DFT (r2SCAN) gives Ca5MgS6 (space group C2/m) an rms atomic displacement of calcium per Cartesian direction at 0 K of 0.050 Å, an rms atomic displacement of magnesium per Cartesian direction at 0 K of 0.066 Å and an rms atomic displacement of sulfur per Cartesian direction at 0 K of 0.052 Å.
HSE06 with spin–orbit coupling gives electrons in BaMoON2 (space group C2221) a thermopower S with 1e+18 carriers/cm³ at 900 K of -657 μV K⁻¹, a thermopower S with 1e+19 carriers/cm³ at 900 K of -459 μV K⁻¹, a thermopower S with 1e+20 carriers/cm³ at 900 K of -266 μV K⁻¹ and a thermopower S with 1e+21 carriers/cm³ at 900 K of -112 μV K⁻¹.